When BaCa2Al [Cmcm, orthorhombic] is calculated with DFT (r2SCAN), the bulk modulus is 20 GPa.